Ba2AuP in R3m, #160 was studied in PBEsol, where its bulk modulus K equals 29 GPa.
ZrNb2Mo2 in Cmcm, #63 was studied in PBEsol, where its bulk modulus K equals 184 GPa.
Mn2Ni12AlCd in I4/mmm was studied in MACE-MPA-0 (machine-learned potential), where its bulk modulus K equals 170 GPa.
Within MACE-MPA-0+D3(BJ) (machine-learned potential), Mg2OS in I-42d, #122 is found to have a bulk modulus K of 74 GPa.